Computed values

| compound | space group | case | method | remark | result |
|---|---|---|---|---|---|
| θ-alumina | C2/m | complex formed by Mg at the Al position and a missing Al atom, net charge -1, spin state S = 3/2, lattice sites: Al (4 × O, d_avg = 1.77 Å) and Al (6 × O, d_avg = 1.93 Å), symmetry ~Cs | DFT-HSE06 | the ground state is unsure | net unpaired spin on all aluminum atoms combined -0.04 electrons; net unpaired spin on all magnesium atoms combined 0.00 electrons; net unpaired spin on all oxygen atoms combined 3.04 electrons |
| wurtzite aluminum nitride | - | complex formed by O at the N position and Ti at the Al position, q = +1, S = 1/2, approximate Cs symmetry | PBEsol on HSE06 geometries | - | net unpaired spin on all aluminum atoms combined 0.08 electrons; net unpaired spin on all nitrogen atoms combined 0.07 electrons; net unpaired spin on all oxygen atoms combined 0.04 electrons; net unpaired spin on all titanium atoms combined 0.82 electrons |